{"formula": "rhombohedral ScCl3 (0001) on top of cubic BaS (100)", "xc": "r2SCAN+rVV10", "interface separation energy [J m⁻²]": 0.252, "shortest film–substrate distance [Å]": 3.60, "dipole potential step across the interface [eV]": 0.203}
{"formula": "monoclinic HgCdO2 (100) on top of cubic Si (111)", "xc": "r2SCAN+rVV10", "interface separation energy [J m⁻²]": 2.77, "shortest film–substrate distance [Å]": 1.63, "dipole potential step across the interface [eV]": 0.242}
{"formula": "orthorhombic Zn2SnO4 (010) [spinel (110)] on top of cubic SrZrO3 (110)", "xc": "r2SCAN+rVV10", "interface separation energy [J m⁻²]": 2.10, "shortest film–substrate distance [Å]": 1.98, "dipole potential step across the interface [eV]": -0.199}
{"formula": "cubic Rb2O (111) on top of monoclinic Te2O5 (10-1)", "xc": "r2SCAN+rVV10", "interface separation energy [J m⁻²]": 0.880, "shortest film–substrate distance [Å]": 2.69, "dipole potential step across the interface [eV]": -4.95}
{"formula": "Pna21 ZnCl2(010) on F-43m CdTe(110)", "xc": "r2SCAN+rVV10", "interface separation energy [J m⁻²]": 0.441, "shortest film–substrate distance [Å]": 2.56, "dipole potential step across the interface [eV]": 1.14}
{"formula": "cubic CaSe (100) on top of monoclinic As2Se3 (010)", "xc": "r2SCAN+rVV10", "interface separation energy [J m⁻²]": 0.404, "shortest film–substrate distance [Å]": 3.10, "dipole potential step across the interface [eV]": -0.395}
{"formula": "trigonal Ta2C (01-11) on top of β-Ta2N (11-2-1)", "xc": "r2SCAN+rVV10", "interface separation energy [J m⁻²]": 5.59, "shortest film–substrate distance [Å]": 2.16, "contact potential difference (CPD) [eV]": 0.248}
{"formula": "cubic Nb3Pt (111) on top of CaF2-type NiSi2 (111)", "xc": "r2SCAN+rVV10", "interface separation energy [J m⁻²]": 3.96, "shortest film–substrate distance [Å]": 2.44, "contact potential difference (CPD) [eV]": -0.566}
{"formula": "rhombohedral NaYS2 (0001) on top of rhombohedral RbLuS2 (0001)", "xc": "r2SCAN+rVV10", "interface separation energy [J m⁻²]": 1.18, "shortest film–substrate distance [Å]": 3.05, "dipole potential step across the interface [eV]": 1.81}
{"formula": "face-centered cubic Al (111) on top of orthorhombic Ag2SeO4 (001)", "xc": "r2SCAN+rVV10", "remark": "this method failed a lab check: work of separation", "interface separation energy [J m⁻²]": 4.11}
{"formula": "trigonal MgBr2 (0001) on top of trigonal ZrS2 (0001)", "xc": "r2SCAN+rVV10", "interface separation energy [J m⁻²]": 0.253, "shortest film–substrate distance [Å]": 3.74, "dipole potential step across the interface [eV]": -0.0324}
{"formula": "hexagonal BeO (11-20) on top of rhombohedral RbSmO2 (10-14), lattice match 2", "xc": "r2SCAN+rVV10", "interface separation energy [J m⁻²]": 0.936, "shortest film–substrate distance [Å]": 1.54, "dipole potential step across the interface [eV]": 1.95}